DFT results

| crystal | symmetry | method | convex hull distance ΔE$_{hull}$ [meV/atom] | cohesive energy [eV per atom] | density [g/cm^3] |
|---|---|---|---|---|---|
| C6H18Cl4CoN2 | P-1 | r2SCAN+rVV10 | 49 | 3.92 | 1.62 |